At the r2SCAN molecular dynamics level, the S primary knock-on atom (PKA) in S₂W (2H polytype (3 W neighbours), 150-atom box at 0 K on the r2SCAN+rVV10 lattice, knock-on velocity parallel to [-0.18 -0.82 1 0.12], 50° from head-on at a bonded neighbour, clearing the W atom 3.9 Å ahead by 0.8 Å) (remark: not checked against measurements; from the kinematics of one head-on collision with a free atom) shows a lowest H ion impact energy that can deliver the threshold recoil for any residual damage of 96.4 eV, a lowest He ion impact energy that can deliver the threshold recoil for any residual damage of 28.9 eV, a lowest B ion impact energy that can deliver the threshold recoil for any residual damage of 15.1 eV, a lowest F ion impact energy that can deliver the threshold recoil for any residual damage of 12.2 eV, a lowest Ar ion impact energy that can deliver the threshold recoil for any residual damage of 11.5 eV and a lowest As ion impact energy that can deliver the threshold recoil for any residual damage of 13.6 eV.
At the HSE06 on r2SCAN geometries level, an O atom (bonded to 2 Ga and 1 Zn at 1.85 to 1.96 Å) in Ga-Zn-O in the amorphous phase (Ga:Zn at. ratio 1:2) (undefected host, quenched structure no. 4) (remark: such values missed their lab check; a learned potential made the glass) shows a ¹⁷O quadrupole coupling constant (C_Q) of 4.28 MHz.
According to optB86b-vdW on r2SCAN geometries, vacancy-assisted Sn migration in B₂Ta in P6/mmm, No. 191 (on the Ta sublattice, in a pair with one Ta vacancy) (remark: not checked against measurements; activation energies built on it missed their lab check) has a migration energy in the (001) plane of 4.95 eV, an upper limit on the migration energy for diffusion in all three dimensions of 7.75 eV and an energy of the highest solute–vacancy exchange transition state above the lowest-energy solute–vacancy pair of 0.99 eV.
At the RPBE//rev-vdW-DF2 level, CH₃CH₂I* dissociation to CH₂CH₂I* and H* on the Mo(110) surface at a Cp precoverage of 2.3 nm⁻² (periodic surface cell of 1.75 square nanometres) (remark: not checked against measurements; an adsorbed state may be short-lived) shows a ΔrE for separately adsorbed species of 0.27 eV.
At the optB86b-vdW on r2SCAN geometries level, Be interstitial migration in Mo₃Si in Pm-3n, No. 223 (remark: not checked against measurements) shows a migration barrier in all three dimensions of 0.07 eV and a transition-state solution energy of Be, highest saddle, vs. elemental bulk Be of 4.42 eV.
According to r2SCAN+rVV10, a parallel bilayer of CdI2-type ZnBr2 with its upper layer shifted 5/6 of the cell's long diagonal from AbC CaB stacking (lateral sites named A, B, C from below, anions in upper case, cations in lower case, AbC AbC at 1/3) (remark: not checked against measurements) has an E_rel (reference: AbC AbC stacking) of 33.19 meV per unit cell and a spacing of the atomic planes bounding the van der Waals gap of 3.620 angstrom.
At the B3LYP-D4/C-PCM level, the intermediate in the aqueous cleavage of the Si-C bond of Si(OH)3-CF3 (a cluster model of a low-k film, as made or after a plasma) by HF (3 further explicit waters, etchant at 1 mol/L, associative path; at this point: adduct) shows a length of the Si–C bond to the leaving group of 1.999 angstrom, an internuclear separation R(Si–F) of the new bond of 1.720 angstrom and a bond angle between the newly attached and departing groups of 179 °.
According to HSE, the V(Al)-Ge(Al) complex in AlN (charge -1, spin 1/2, about Cs symmetry, nucleus: Ge with 4 N at 1.79 to 1.91 Å, part of the defect, 4.9 Å from the atom with the most spin) has an e²qQ/h of ⁷³Ge of 40.3 MHz, a ηQ of 0.35 and a N↑ − N↓ in the atom's Voronoi cell of 0.000 electrons.
At the r2SCAN+rVV10 level, single Ga atom on free-standing monolayer 1H-MoSe₂ with one Se of the top layer substituted by O (adsorbed from above) (remark: this method missed its lab check) shows a height relative to the layer mid-plane (negative below) of 2.99 angstrom.
At the DD-RSH-CAM level, the point defect B(P) in Al₃InP₄ in P-43m, No. 215 (ordered alloy) (remark: a charge may not be stable) shows a (+4/+1) thermodynamic transition level above the valence band edge of 0.06 eV and a (+4/+1) thermodynamic transition level below the conduction band edge of 2.49 eV.
At the PBEsol on rescaled r2SCAN geometries level, F bound to the B vacancy in B₂Hf in P6/mmm, No. 191 (F adjacent to 3 Hf and 4 B, including the cost of creating the B vacancy, relative to gas-phase F₂ and pure boron) (remark: not checked against measurements) shows an energy of solution ΔE_sol (ZPE not included) of 3.10 eV and a heat of solution with the ZPE correction calculated in r2SCAN of 3.16 eV.
At the LDA level, a HfSSe/GaSe van der Waals bilayer in AbbA BaC stacking, upper HfSSe layer with Se facing GaSe, S facing vacuum and Hf in between (sites labeled bottom to top, uppercase for anions and lowercase for cations, strained to the same lattice parameter) (remark: not checked against measurements) shows a spacing of the atomic planes bounding the van der Waals gap of 3.090 angstrom, an electrostatic potential difference (vacuum above minus vacuum below) of 37.4 mV, a rigid-layer shear (C) mode frequency of 11.4 cm⁻¹ and a wavenumber of the rigid-layer breathing mode of 28.0 cm⁻¹.